Simulation summary

compound  system  theory  remark  overall ΔE per removed atom [eV]
glassy AlF₃  reaction Al* + 3 F* + C2H6(g) → Al vacancy + AlF2(C2H5)(g) + HF(g) at a top Al atom (originally bonded to 5 F), 1.39 nm^2 surface supercell  ωB97M-V//r2SCAN+rVV10  r2SCAN+rVV10 missed its lab check on which materials etch; one site of one small amorphous model  5.99